First-principles data

compound; space group; case; functional; result
WRb2O2F4; Cm, monoclinic; -; HSE06; calculated energy band gap 5.9 eV
In5Ni3Zn2Li5O15; Cm, monoclinic; -; r²SCAN; magnetic moment 0.0 μB per atom
ordered Ca3Al2Sb3.75As0.25(1 0 2); Pm, monoclinic; -; r²SCAN; surface energy per unit area 0.6 J/m2
L12 Cu3Pd; -; -; r²SCAN; "calculated density 9.96 g/cm^3; signed distance to the hull of all other phases (positive above) -11 meV atom⁻¹; energy of cohesion 4.04 eV/atom; DOS(E_F) 0.37 per eV per atom"
Ta2Zr3Hf2ZnO16; P1, triclinic; temperature: 300; HSE06; HSE06 κ_ph(300 K) along the crystallographic c axis from the Peierls–Boltzmann equation 4.30 W/m·K
Sn5AuIr4WSc4Li5; I-4, tetragonal; -; r²SCANh; calculated energy band gap 1.4 eV
ReWCaKO8; P2/c, monoclinic; temperature: 300; Boltzmann equation in PET-MAD, on a structure that the potential relaxed and DFT didn't; "wave-like tunneling fraction of κ_L at 300 K from the Boltzmann transport equation with a machine learning potential 31.29 %; relative weight of the four-phonon channel in the scattering of phonons that carry heat, from MLIP-based Boltzmann transport at 300 K 18.1 %; phonon mean-free-path at a normalised accumulated thermal conductivity of 0.5 at 300 K (Peierls–Boltzmann equation, ML interatomic potential) 4.6 nm; lattice thermal conductivity along the a axis at 300 K from the Boltzmann transport equation with a machine learning interatomic potential 1.29 W/m·K; lattice thermal conductivity along the b axis at 300 K from the Boltzmann transport equation with a machine-learning potential 0.66 W/m·K; c-axis lattice thermal conductivity at 300 K from the Boltzmann transport equation with a machine-learned potential 1.25 W/m·K"
SnHf2BaS6; Pmn2_1, orthorhombic; -; HSEsol; "calculated smallest valence-to-conduction band separation at the same k-point 1.50 eV; calculated electronic band gap E_g with SOC included 1.50 eV; calculated density 5.86 g/cm^3; signed distance to the hull of all other phases (positive above) 34 meV atom⁻¹"